{"compound": "SiO2 on Si0.75Ge0.25(001) strained to the silicon lattice", "system": "Si dangling bond (backed by two Si and one Ge, a centre of the Pb family) with N in place of the Si near the interface, 0.9 Å into the Si0.75Ge0.25 from interface 1", "method": "HSE06 hybrid DFT", "remark": "one site in one model; shallow levels aren't counted", "charge state stable throughout the band gap of Si0.75Ge0.25 [e]": 0.00}